Computed values

Q: What does LC-ωPBE-D3(BJ)/SMD//B3LYP-D4 give for the Ti-O bond-breaking step in wet etching of TiO₂ (modeled by the Ti(OH)₃-OTi(OH)₃ cluster) by liquid water (hydrolysis pathway, in pure water, 3 extra water molecules treated explicitly) (remark: this method missed its lab check; the change with temperature is unreliable; the metal has fewer neighbors than in many solids, so may react far more easily than its film; the metal may hold too few waters; ωB97M-V's barriers on metals are below measured ones; forms with a further bridge, which can be much lower, were left out)?
A: The log10 k (Eyring, per bond, k in s⁻¹, 80 °C, pure water) is 4.4 and the log10 k (Eyring, per bond, k in s⁻¹, 160 °C, pure water) is 4.2.

Q: What does PBE0-D3(BJ)/SMD//B3LYP-D4 give for the reaction of HF with GeH(GeH₃)(SiH₃)–SiH₃ (model compound for SiGe) that cleaves the Ge–Si linkage in aqueous solution (with 3 extra water molecules treated explicitly, 1 mol L⁻¹ etchant, direct pathway involving no adduct) (remark: this method missed its lab check; the change with temperature is unreliable; ωB97M-V's barriers for Ge and SiGe are far above those from measured etch rates)?
A: The log10(k_Eyring/s⁻¹) per bond at 80 °C with 1 mol/L etchant is -14.9.

Q: What does ωB97M-V/C-PCM//B3LYP-D4 give for the aqueous cleavage of the Si-Si bond of Si(OH)3-SiH3 (a cluster model of silicon) by OH⁻ (3 further explicit waters, etchant at 1 mol/L, associative path) (remark: this method missed its lab check; the change with temperature is unreliable)?
A: The log10(k_Eyring/s⁻¹) per bond at 80 °C with 1 mol/L etchant is 5.7.

Task: estimate the LC-ωPBE-D3(BJ)/SMD//B3LYP-D4 result for the Ga-N hydrolysis step in acidic wet etching of GaN (modeled by the Ga(OH)₂(H₂O)-NHGa(OH)₂(H₂O) cluster) with aqueous H₃O⁺ (reactants plus 3 explicit H2O, etchant conc. 1 M, hydrolysis route) (remark: this method missed its lab check; the change with temperature is unreliable; the metal has fewer neighbors than in many solids, so may react far more easily than its film; the metal may hold too few waters; ωB97M-V's barriers on metals are below measured ones; forms with a further bridge, which can be much lower, were left out).
Answer: log10(k_Eyring/s⁻¹) per bond at 80 °C with 1 mol/L etchant 3.0 and log10(k_Eyring/s⁻¹) per bond at 160 °C with 1 mol/L etchant 3.8